Calculated properties

formula & symmetry & system & functional & remark & result \\
\hline
ZrNbSe4 & P2/m & - & r2SCAN+rVV10 & - & near-Fermi-level density of states (DOS, window half-width ≈ 0.2 eV) 0.429 states/eV per atom; VRH shear modulus G 28.04 GPa; Young's modulus (Voigt–Reuss–Hill average) 67.89 GPa; Poisson's ratio ν$_{H}$ in the Hill approximation 0.210 \\
Ba4Pb3O10 & I4/mmm & - & r2SCAN & doubtful: the gap is so narrow that the bands may be crossed or inverted & calculated band gap 0.03 eV \\
LiRu2Si & Fm-3m & - & PBEsol+DMFT & - & largest local d moment surviving at long times in the paramagnet 0.180 Bohr magnetons; largest instantaneous d-electron local moment 1.461 Bohr magnetons; quasiparticle mass enhancement 1.245 \\
A-type Lu$_{2}$O$_{3}$ & P$\bar{3}$m1 & - & r2SCAN & - & ω$_{max}$(Γ) of the simulation cell 627.5 cm⁻¹ \\
PdSiS$_{3}$ & C2/m & - & r2SCAN+rVV10 & - & atomic volume 20.7 Å³ per atom \\
CsNaSeF6 & P312 & +1% biaxial strain in the (0001) plane & r2SCAN & - & lattice strain perpendicular to the (0001) planes -1.079 % \\
InBiTa$_{2}$O$_{8}$ & P$\bar{1}$ & +0.8% biaxial strain in the (001) plane & r2SCAN & - & lowest zone-center optical phonon frequency (negative if imaginary) 48.55 cm⁻¹ \\
NaAlH$_{2}$ & Cmcm & - & HSE06 & - & crystal density 1.371 g/cm³; average nearest-neighbor distance ⟨d$_{NN}$⟩ 1.849 angstrom; unit-cell edge length a 4.946 angstrom; unit-cell parameter b 11.38 angstrom; c lattice constant 4.473 angstrom; mean Na-site bond distance (CN = 6) 2.505 angstrom \\